Computed values

Al$_3$CuNi$_4$ (No. 123) / PET-OMat-S (machine-learned potential) / atomic volume 12 Å³/atom